- AuCaAs (P-6m2), +1.5% [1-100] uniaxial strain: DFT-r2SCAN volume 22.8 Å³/atom